We ran DFT-r2SCAN on MoCr2Si6 (space group C222) (at a temperature of 300 K) and found that its intragranular κ_lat along the a axis (grain size 100 nm) is 11 W/mK, its lattice thermal conductivity along the b axis within a single 100 nm grain is 12 W/mK and its lattice contribution to the thermal conductivity along c within one grain of size 100 nm is 14 W/mK.